At the DFT-LDA level, ordered K₂Sn₀.₇₅Si₀.₂₅O₃ (Pm) shows a hole effective mass (harmonic mean over directions) of 3.415 m_e.

At the r²SCAN+D4 level, a 2D sheet of AlCl₃ (C2/m) (3L) shows a hole effective mass (harmonic mean over directions) of 1.829 m_e.

According to DFT (PBE), MoO₉W₂ (P3̄m1) (remark: doubtful) has a hole effective mass (harmonic mean over directions) of 1.699 m_e.

According to DFT (PBE), ordered AlP₀.₂As₀.₆Sb₀.₂ (Imm2) (remark: doubtful) has a hole effective mass (harmonic mean over directions) of 0.253 m_e.

According to PBE+D3(BJ), ordered InSe₀.₅S₀.₅ (R3m) has a hole effective mass (harmonic mean over directions) of 0.212 m_e.

According to PBE+D3(BJ), a 2D sheet of OPb (Pmn2₁) (1-layer) has a hole effective mass (harmonic mean over directions) of 0.599 m_e.

According to SCAN, ordered GaTe₀.₅S₀.₅ (R3m) has a hole effective mass (harmonic mean over directions) of 0.422 m_e.

According to DFT-LDA, Bi4Sb4Se5STe6 (Pm) (remark: doubtful: the gap is so narrow that the bands may be inverted) has a hole effective mass (harmonic mean over directions) of 0.195 m_e.

At the PBE+D3 level, Cd2SbPS6 (Cm) shows a hole effective mass (harmonic mean over directions) of 0.765 m_e.

At the WC level, Ge₂InO₇Sc (C2) shows a hole effective mass (harmonic mean over directions) of 1.342 m_e.

According to r2SCAN meta-GGA, HfTiO4 (I-4m2) (remark: doubtful) has a hole effective mass (harmonic mean over directions) of 2.525 m_e.

At the optB86b-vdW level, 3R-MoSSe (R3m) shows a hole effective mass (harmonic mean over directions) of 0.763 m_e.